r2SCAN+U run on Ba10MgMn6O24F2 (space group No. 1) finished: electric field gradient Vzz at Mg = -2.98 ×10²¹ V/m², η of the EFG at Mg = 0.57, absolute value of the nuclear quadrupole coupling constant of magnesium = 14.3 MHz, max. NQR freq. (Mg) = 4.07 MHz
r2SCAN run on ordered Hf0.375Zr0.5Ti0.125 (space group No. 25) finished: electric field gradient Vzz at Ti = -0.94 ×10²¹ V/m², η of the EFG at Ti = 0.22, absolute value of the nuclear quadrupole coupling constant of titanium = 5.62 MHz, max. NQR freq. (Ti) = 1.20 MHz